DFT results

derived from r2SCAN and from AFQMC on cohesion (with the RPA's size correction) gives CaBe2N2 (No. 140) a cohesive energy by AFQMC per volume of 0.4742 eV/Å³.

derived from r2SCAN and from AFQMC on cohesion (with the RPA's size correction) predicts that thortveitite-type Zn2P2O7 has a cohesive energy by AFQMC per volume of 0.451 eV/Å³.

derived from r2SCAN and from AFQMC on cohesion (with the RPA's size correction) predicts that BeCdSi2P4 (No. 121) has a cohesive energy by AFQMC per volume of 0.2049 eV/Å³.

derived from r2SCAN and from AFQMC on cohesion (with the RPA's size correction) gives beta-Y2Si2O7 (No. 12) a cohesive energy by AFQMC per volume of 0.5336 eV/Å³.

derived from r2SCAN and from AFQMC on cohesion (with the RPA's size correction) predicts that MgCN2 (R-3m) has a cohesive energy by AFQMC per volume of 0.497 eV/Å³.

derived from r2SCAN and from AFQMC on cohesion (with the RPA's size correction) gives wurtzite-derived Mg2SbN3 (Cmc21) a cohesive energy by AFQMC per volume of 0.2923 eV/Å³.

derived from r2SCAN and from AFQMC on cohesion (with the RPA's size correction) gives BeZnSi2P4 (No. 121) a cohesive energy by AFQMC per volume of 0.2244 eV/Å³.

derived from r2SCAN and from AFQMC on cohesion (with the RPA's size correction) predicts that chalcopyrite-type LiPN2 has a cohesive energy by AFQMC per volume of 0.4997 eV/Å³.

derived from r2SCAN and from AFQMC on cohesion (with the RPA's size correction) gives GaAl2N3 (No. 36) a cohesive energy by AFQMC per volume of 0.5066 eV/Å³.

derived from r2SCAN and from AFQMC on cohesion (with the RPA's size correction) predicts that wurtzite-derived BeSiN2 has a cohesive energy by AFQMC per volume of 0.7103 eV/Å³.

derived from r2SCAN and from AFQMC on cohesion (with the RPA's size correction) predicts that BeGeN2 (No. 33) has a cohesive energy by AFQMC per volume of 0.5564 eV/Å³.

derived from r2SCAN and from AFQMC on cohesion (with the RPA's size correction) predicts that Sc2Ti2O7 (C2/m) has a cohesive energy by AFQMC per volume of 0.5217 eV/Å³.

derived from r2SCAN and from AFQMC on cohesion (with the RPA's size correction) gives Nowotny–Juza LiZnN a cohesive energy by AFQMC per volume of 0.3142 eV/Å³.

derived from r2SCAN and from AFQMC on cohesion (with the RPA's size correction) predicts that KBaP (No. 216) has a cohesive energy by AFQMC per volume of 0.0783 eV/Å³.

derived from r2SCAN and from AFQMC on cohesion (with the RPA's size correction) predicts that Ca3BN3 (No. 123) has a cohesive energy by AFQMC per volume of 0.3361 eV/Å³.

derived from r2SCAN and from AFQMC on cohesion (with the RPA's size correction) gives dolomite-type BaTi(BO3)2 a cohesive energy by AFQMC per volume of 0.5436 eV/Å³.

derived from r2SCAN and from AFQMC on cohesion (with the RPA's size correction) predicts that ordered MgSiAs0.5P1.5 (No. 5) has a cohesive energy by AFQMC per volume of 0.1753 eV/Å³.